DFT results

When an ordered monolayer of the carboxylic acid C3H6O2 (R-COOH → RCOO* + ½ H2, R = ethyl) on pristine Al(111) (coverage 3.63 molecules nm⁻², 1 per surface cell) is calculated with r²SCAN+rVV10 on rev-vdW-DF2 geometries (remark: not checked against measurements), the work function Φ of the uncoated substrate is 4.17 eV.
When ZrO2:Ho (12.5 cat%) in the monoclinic P21/c phase with compensating V_O on 3.12% of sites (fully relaxed, single Zr28Ho4O62 SQS) is calculated with HSE06 on r²SCAN+rVV10 geometries (remark: not checked against measurements; a more distorted form of the stress-free polar phase is lower; 4f levels left out), the E_HOMO − E_HOMO(polar Pca2_1 phase), anion-aligned is -0.05 eV and the ΔEC relative to the polar Pca21 phase (aligned at the anions) is 0.05 eV.
When missing O atom with S added, near the boundary of amorphous HfO2 on amorphous InGaZnO4 (a-HfO2 side of interface 1, d = 0.0 Å) is calculated with DFT-r2SCAN (remark: one site in one model; includes a wider rearrangement of the stack; a lower structure may be missing; the defect moves or rebonds away from this site; not checked against measurements), the passivation reaction energy with bulk orthorhombic S8 as atom reservoir (exothermic if negative), Fermi level at midgap of amorphous InGaZnO4 is -2.23 eV and the E_pass for H2S passivation with H2 evolution, negative if exothermic, EF = midgap of amorphous InGaZnO4 is -1.95 eV.
When the reaction AlCl3* → AlCl2* + Cl* on Al/Ni-terminated NiAl(110) precovered with 3.0 (EtCp) per nm² (1.64 nm² cell) is calculated with harmonic transition-state theory on rev-vdW-DF2 (remark: this method missed its lab check on clean surfaces' barriers; any barrier to entering the layer is left out; may be too fast, as any rise to the separated fragments isn't counted), the log10 of the unblocked reaction probability per gas-surface encounter at 300 °C (no blocking by the layer) is 0.0.
We ran LAK on r²SCAN geometries on an O atom (bonded to 2 Ga and 1 Zn; 2.76 Å from the defect) at an O vacancy holding one H (charge -1; as H on metal; the missing O was bonded to 2 Ga and 1 Zn; nearest metals Ga at 1.5 Å, Ga at 1.5 Å, Zn at 2.0 Å, Zn at 3.8 Å and In at 3.8 Å) in amorphous InGaZnO4 (a-InGaZnO4) (remark: such values missed their lab check; a learned potential made the glass; metals trap two of the electrons, and in HSE06 such forms are almost never as stable as charge +1) and found that its C_Q(¹⁷O) is 5.06 MHz.
We ran DFT-r2SCAN on niobium carbide [#225] (under uniaxial tension along [111], all other stress components relaxed) (remark: past the first instability in r2SCAN) and found that its relative change in volume ΔV/V0 under 27.5% tensile strain is 14.5 %, its relative change in volume ΔV/V0 under 30% tensile strain is 15.4 %, its relative change in volume ΔV/V0 under 32.5% tensile strain is 16.1 %, its relative change in volume ΔV/V0 under 35% tensile strain is 16.6 %, its relative change in volume ΔV/V0 under 37.5% tensile strain is 17.1 % and its relative change in volume ΔV/V0 under 40% tensile strain is 16.9 %.
When the As–F complex (As(N)–F(N)) in alpha-gallium nitride (μ_tot(q = +1) = 1 μB, μ_tot(q = 0) = 0 μB) is calculated with DFT-HSE06 (remark: one charge is never the lowest (negative U); such values missed their lab check), the Franck–Condon energy EFC in final charge state +1, from the ground-state geometry of initial charge state 0 is 0.96 eV, the HR factor, q = +1, starting at the q = 0 geometry is 35, the effective mode energy in charge state +1, one-dimensional +1/0 configuration coordinate is 24 meV, the Franck–Condon energy EFC in final charge state 0, from the ground-state geometry of initial charge state +1 is 1.04 eV, the HR factor, q = 0, starting at the q = +1 geometry is 30 and the effective mode energy in charge state 0, one-dimensional +1/0 configuration coordinate is 32 meV.
We ran PBE0-D3(BJ)/SMD//B3LYP-D4 on Ge–N bond scission by HF(aq) in the GeF3-NHGe(OH)3 cluster model of an oxidized Ge nitride surface (plus 3 explicit H2O, etchant conc. 1 M, proceeding associatively) (remark: this method missed its lab check) and found that its free energy of activation ΔG_act (25 °C, max. rise from reactants or any prior minimum, even off-path) is 51.3 kJ mol⁻¹ and its log10 of the pseudo-first-order Eyring rate constant per bond in s⁻¹ at 25 °C and 1 mol/L etchant is 3.8.